Calculated properties

Calculations on Al2Ga2Sb3P in No. 35 with PET-OMat-S (machine-learned potential) yield a Hill-averaged shear modulus GH of 31.01 GPa, a Young's modulus (Voigt–Reuss–Hill average) of 77.55 GPa, a highest zone-center phonon frequency of the computed cell of 357.6 cm^-1, a mixing energy relative to Ga4Sb3P and Al4Sb3P in the P-43m structure of 1.143 meV atom⁻¹, a νH of 0.250 and a hardness (Vickers, empirical estimate) of 4.682 GPa.
With PET-OMat-S (machine-learned potential), we obtain for V5Co in P4/mmm a Hill-averaged shear modulus GH of 41.53 GPa, a Young's modulus (Voigt–Reuss–Hill average) of 115.8 GPa, a C11 of 249.8 GPa, a C12 of 161.9 GPa, a C13 of 130.3 GPa and a C33 of 285.5 GPa.
Calculations on Mg4SSe2Te in No. 25 with WC yield a Hill-averaged shear modulus GH of 13.56 GPa, a Young's modulus (Voigt–Reuss–Hill average) of 37.00 GPa, a νH of 0.365, an aggregate compressional wave velocity VP of 4.505 km/s and a shear sound speed (polycrystalline) of 2.078 km/s.
With PET-OMAD-S (machine-learned potential), we obtain for Al4NPAs2 in P-4m2 a Hill-averaged shear modulus GH of 44.43 GPa, a Young's modulus (Voigt–Reuss–Hill average) of 114.2 GPa, a C11 of 157.5 GPa, a C12 of 50.59 GPa, a C13 of 68.37 GPa and a C33 of 112.1 GPa.
With PET-OMat-S (machine-learned potential), we obtain for HfAuCu in No. 129 a Hill-averaged shear modulus GH of 35.02 GPa, a Young's modulus (Voigt–Reuss–Hill average) of 96.96 GPa, a C11 of 158.7 GPa, a C12 of 142.9 GPa, a C13 of 107.2 GPa and a C33 of 231.1 GPa.
With PET-OMAD-S+D3(BJ) (machine-learned potential), we obtain for RbLiZnSe2 in No. 119 a Hill-averaged shear modulus GH of 22.37 GPa, a Young's modulus (Voigt–Reuss–Hill average) of 55.09 GPa, a C11 of 75.66 GPa, a C12 of 14.00 GPa, a C13 of 20.55 GPa and a C33 of 49.75 GPa.
Calculations on CdGaAlSTe2Se in No. 1 with PET-MAD-S 1.6+D3(BJ) (machine-learned potential) yield a Hill-averaged shear modulus GH of 19.89 GPa, a Young's modulus (Voigt–Reuss–Hill average) of 50.65 GPa, a highest zone-center phonon frequency of the computed cell of 406.6 cm^-1, a mixing energy relative to CdGaAlSSe3 and CdGaAlSTe3 in the P1 structure of 4.382 meV atom⁻¹, a νH of 0.274 and an aggregate compressional wave velocity VP of 3.615 km/s.
With SevenNet-0 (machine-learned potential), we obtain for Mg7ZnSn4 in No. 215 a Hill-averaged shear modulus GH of 12.29 GPa, a Young's modulus (Voigt–Reuss–Hill average) of 33.00 GPa, a C11 of 49.12 GPa, a C12 of 28.01 GPa, a C44 of 13.60 GPa and a νH of 0.343.
Calculations on In2PAs in No. 166 with GFN1-xTB (tight binding) yield a Hill-averaged shear modulus GH of 16.65 GPa, a Young's modulus (Voigt–Reuss–Hill average) of 44.94 GPa, a C11 of 60.22 GPa, a C12 of 35.63 GPa, a C13 of 37.30 GPa and a C33 of 131.7 GPa.
With PET-MAD-S 1.6+D3(BJ) (machine-learned potential), we obtain for Sc3Al2GaN6 in P3m1 a Hill-averaged shear modulus GH of 63.74 GPa, a Young's modulus (Voigt–Reuss–Hill average) of 169.6 GPa, a C11 of 264.0 GPa, a C12 of 118.3 GPa, a C13 of 132.5 GPa and a C33 of 208.9 GPa.
With PET-OMat-S (machine-learned potential), we obtain for CaCo3SnGe in No. 187 a Hill-averaged shear modulus GH of 58.54 GPa, a Young's modulus (Voigt–Reuss–Hill average) of 148.8 GPa, a C11 of 155.4 GPa, a C12 of 57.58 GPa, a C13 of 87.65 GPa and a C33 of 229.2 GPa.
With rigid-ion Morse (force field), we obtain for BaSr2TiSn2O9 in No. 156 a Hill-averaged shear modulus GH of 90.95 GPa, a Young's modulus (Voigt–Reuss–Hill average) of 229.0 GPa, a highest zone-center phonon frequency of the computed cell of 829.2 cm^-1, a νH of 0.259, an aggregate compressional wave velocity VP of 6.700 km/s and a shear sound speed (polycrystalline) of 3.822 km/s.
Calculations on SrCdSn2O6 in No. 146 with r2SCAN meta-GGA yield a Hill-averaged shear modulus GH of 50.51 GPa, a Young's modulus (Voigt–Reuss–Hill average) of 134.6 GPa, a highest zone-center phonon frequency of the computed cell of 632.7 cm^-1, a mixing energy relative to CdSnO3 and SrSnO3 in the R-3 structure of -1.251 meV atom⁻¹, a νH of 0.332 and an aggregate compressional wave velocity VP of 5.619 km/s.
With DFT (PBEsol), we obtain for SnPb3STeSe2 in Pmm2 a Hill-averaged shear modulus GH of 22.78 GPa, a Young's modulus (Voigt–Reuss–Hill average) of 58.76 GPa, a highest zone-center phonon frequency of the computed cell of 179.2 cm^-1, a mixing energy relative to SnPb3STe3 and SnPb3SSe3 in the Pmm2 structure of 11.85 meV atom⁻¹, a νH of 0.290 and an aggregate compressional wave velocity VP of 3.176 km/s.
With MACE-MPA-0 (machine-learned potential), we obtain for LuAg2GaS4 in No. 82 a Hill-averaged shear modulus GH of 12.58 GPa, a Young's modulus (Voigt–Reuss–Hill average) of 34.79 GPa, a C11 of 57.08 GPa, a C12 of 45.87 GPa, a C13 of 43.95 GPa and a C33 of 62.18 GPa.
With PET-OMat-S (machine-learned potential), we obtain for MgCoNi2C in No. 123 a Hill-averaged shear modulus GH of 78.69 GPa, a Young's modulus (Voigt–Reuss–Hill average) of 206.3 GPa, a C11 of 324.2 GPa, a C12 of 108.8 GPa, a C13 of 99.43 GPa and a C33 of 375.1 GPa.
Calculations on Cu2In2SO3 in No. 8 with DFT (PBEsol) (remark: doubtful: the cells may differ in a second way, such as a distortion that only some of them made, so their differences needn't come from the stated change) yield a Hill-averaged shear modulus GH of 26.59 GPa, a Young's modulus (Voigt–Reuss–Hill average) of 72.27 GPa, a highest zone-center phonon frequency of the computed cell of 591.1 cm^-1 and a mixing energy relative to CuInO2 and CuInS2 in the R-3m structure of 66.47 meV atom⁻¹.
With MACE-MPA-0 (machine-learned potential), we obtain for Ta2Pb in No. 63 a Hill-averaged shear modulus GH of 64.10 GPa, a Young's modulus (Voigt–Reuss–Hill average) of 172.4 GPa, a νH of 0.345, an aggregate compressional wave velocity VP of 4.125 km/s, a shear sound speed (polycrystalline) of 2.006 km/s and a θD from elastic constants of 248.2 K.
Calculations on MgAl2SnAs4 in No. 121 with PBE0 yield a Hill-averaged shear modulus GH of 33.53 GPa, a Young's modulus (Voigt–Reuss–Hill average) of 85.79 GPa, a C11 of 94.26 GPa, a C12 of 49.81 GPa, a C13 of 49.83 GPa and a C33 of 95.87 GPa.
Calculations on LuHfNbO6 in No. 163 with DFT (PBEsol) yield a Hill-averaged shear modulus GH of 81.15 GPa, a Young's modulus (Voigt–Reuss–Hill average) of 209.1 GPa, a C11 of 328.6 GPa, a C12 of 153.5 GPa and a C13 of 108.2 GPa.
With rVV10, we obtain for NiIn2S4 in No. 12 a Hill-averaged shear modulus GH of 17.75 GPa, a Young's modulus (Voigt–Reuss–Hill average) of 46.51 GPa, a highest zone-center phonon frequency of the computed cell of 342.8 cm^-1, a max. atomic spin moment ms of 1.222 μ_B and a νH of 0.310.
Calculations on LaPtAs in No. 109 with SevenNet-0 (machine-learned potential) yield a Hill-averaged shear modulus GH of 21.23 GPa, a Young's modulus (Voigt–Reuss–Hill average) of 59.73 GPa, a C11 of 129.1 GPa, a C12 of 83.33 GPa, a C13 of 97.16 GPa and a C33 of 160.6 GPa.
Calculations on IrRhCdAl in F-43m with PET-OMat-S (machine-learned potential) yield a Hill-averaged shear modulus GH of 63.65 GPa, a Young's modulus (Voigt–Reuss–Hill average) of 171.0 GPa, a C11 of 255.0 GPa, a C12 of 144.7 GPa, a C44 of 70.01 GPa and a νH of 0.343.
Calculations on Hg3MgSe4 in No. 160 with PET-OMat-S (machine-learned potential) yield a Hill-averaged shear modulus GH of 14.90 GPa, a Young's modulus (Voigt–Reuss–Hill average) of 39.97 GPa, a C11 of 68.02 GPa, a C12 of 32.46 GPa, a C13 of 27.07 GPa and a C33 of 68.66 GPa.